DFT results

| Crystal | Space group | System | Theory | Remark | Result |
|---|---|---|---|---|---|
| orthorhombic Sr$_3$NbRu$_2$O$_9$ (strontium niobium ruthenium oxide) | Cmmm | (001) biaxial strain, ε = +2% | MACE-MPA-0 (machine-learned potential) | - | E(ε) − E(0) 7.590 meV/atom; average in-plane normal stress (+ tensile, − compressive) 4.532 GPa |
| monoclinic Ta$_3$VO$_{10}$ (tantalum vanadium oxide) | Pm | +2% axial strain in the [100] direction | PET-OMat-S (machine-learned potential) | - | E(ε) − E(0) 3.169 meV/atom; σ (uniaxial, tension positive) 3.465 GPa |
| CsAgO | I4/mmm | +2% biaxial strain in the (001) plane | DFT (PBE) | - | E(ε) − E(0) 2.614 meV/atom; average in-plane normal stress (+ tensile, − compressive) 0.695 GPa |
| rhombohedral Eu1 Pb1 Se1 Te1 | R3m | (0001) biaxial strain, ε = -0.75% | SevenNet-0 (machine-learned potential) | - | E(ε) − E(0) 0.564 meV/atom; average in-plane normal stress (+ tensile, − compressive) -0.373 GPa |
| orthorhombic ordered W$_{0.5}$Mo$_{0.5}$O$_3$ | Pmm2 | +1.5% uniaxial deformation along [001], cell otherwise fixed | SevenNet-l3i5 (machine-learned potential) | - | E(ε) − E(0) 1.485 meV/atom; σ (uniaxial, tension positive) 2.027 GPa |
| MgZn3O4 | P3m1 | -1% biaxial strain in the (0001) plane | PBEsol+D3 | - | E(ε) − E(0) 1.788 meV/atom; average in-plane normal stress (+ tensile, − compressive) -2.258 GPa |
| FeAl | Pm-3m | -1% uniaxial strain along [001] | MACE-MPA-0 (machine-learned potential) | - | E(ε) − E(0) 0.483 meV/atom; σ (uniaxial, tension positive) -1.392 GPa |
| tetragonal La$_2$FeCoSi$_2$ (lanthanum iron cobalt silicide) | P$\bar{4}$m2 | -2.25% biaxial strain in (001), no Poisson relaxation | PET-OMat-S (machine-learned potential) | - | E(ε) − E(0) 15.23 meV/atom; average in-plane normal stress (+ tensile, − compressive) -5.336 GPa |
| orthorhombic perovskite BaPbO$_3$ | - | +2.4% biaxial strain in (001), no Poisson relaxation | PET-OMat-S (machine-learned potential) | - | E(ε) − E(0) 11.87 meV/atom; average in-plane normal stress (+ tensile, − compressive) 4.526 GPa |
| SrZrNi4P4 | C2/m | -1.5% biaxial strain in the (100) plane, other dimensions held | PET-OMat-S (machine-learned potential) | - | E(ε) − E(0) 6.076 meV/atom; average in-plane normal stress (+ tensile, − compressive) -4.852 GPa |
| GaN (gallium nitride) | - | -2.4% axial strain in the [1$\bar{1}$00] direction | Stillinger-Weber (force field) | - | E(ε) − E(0) 5.816 meV/atom; σ (uniaxial, tension positive) -6.694 GPa |
| rhombohedral C1 Ga2 S1 | R3m | -2% axial strain in the [0001] direction | MACE-MPA-0 (machine-learned potential) | - | E(ε) − E(0) 2.813 meV/atom; σ (uniaxial, tension positive) -2.859 GPa |
| chalcopyrite BeSiN$_2$ | I$\bar{4}$2d | -0.8% axial strain in the [001] direction | MACE-MPA-0 (machine-learned potential) | - | E(ε) − E(0) 0.512 meV/atom; σ (uniaxial, tension positive) -2.415 GPa |
| orthorhombic Fe$_3$NiB$_2$ (iron nickel boride) | Fmm2 | -2% axial strain in the [001] direction | MACE-MPA-0 (machine-learned potential) | - | E(ε) − E(0) 4.074 meV/atom; σ (uniaxial, tension positive) -7.346 GPa |
| Ru3Co3Ni | R3m | +3% uniaxial strain along [0001] | DFT (PBEsol) | doubtful | E(ε) − E(0) 13.17 meV/atom |
| MgZnO2 | P3m1 | -2.25% biaxial strain in the (0001) plane, other dimensions held | DFT (PBEsol) | - | E(ε) − E(0) 12.90 meV/atom; average in-plane normal stress (+ tensile, − compressive) -7.763 GPa |
| cubic Co-Cu-Al compound CoCuAl | F$\bar{4}$3m | (111) biaxial strain, ε = +1% | MACE-MPA-0 (machine-learned potential) | - | E(ε) − E(0) 0.540 meV/atom; average in-plane normal stress (+ tensile, − compressive) 0.647 GPa |
| monoclinic Rh-Pd compound RhPd$_2$ | C2/m | -2.25% uniaxial deformation along [100], cell otherwise fixed | PET-MAD-S 1.6 (machine-learned potential) | - | E(ε) − E(0) 8.280 meV/atom; σ (uniaxial, tension positive) -8.403 GPa |
| rocksalt SnTe | Fm$\bar{3}$m | +3% biaxial strain in (001), no Poisson relaxation | r2SCAN meta-GGA | - | E(ε) − E(0) 20.92 meV/atom; average in-plane normal stress (+ tensile, − compressive) 3.190 GPa |
| orthorhombic SrTiO$_3$ (strontium titanium oxide) | Imma | -1.5% uniaxial deformation along [100], cell otherwise fixed | CHGNet 0.3.0 (machine-learned potential) | - | E(ε) − E(0) 2.332 meV/atom; σ (uniaxial, tension positive) -4.132 GPa |
| orthorhombic ordered W$_{0.75}$Mo$_{0.25}$S$_2$ | Pmm2 | (010) biaxial strain, ε = -1.2% | CHGNet 0.3.0+D3(BJ) (machine-learned potential) | - | E(ε) − E(0) 4.033 meV/atom; average in-plane normal stress (+ tensile, − compressive) -2.793 GPa |
| trigonal C2 Hf1 Si1 | P3m1 | +3% biaxial strain in (0001), no Poisson relaxation | PET-MAD-S 1.6 (machine-learned potential) | - | E(ε) − E(0) 27.97 meV/atom; average in-plane normal stress (+ tensile, − compressive) 10.59 GPa |
| HfGeO4 | I41/a | -1% uniaxial strain along [100] | PET-OMat-S (machine-learned potential) | - | E(ε) − E(0) 1.064 meV/atom; σ (uniaxial, tension positive) -3.156 GPa |
| orthorhombic O2 Pt1 S2 Sr2 | Imm2 | +0.5% axial strain in the [001] direction | DFT (PBE) | - | E(ε) − E(0) 0.180 meV/atom; σ (uniaxial, tension positive) 0.744 GPa |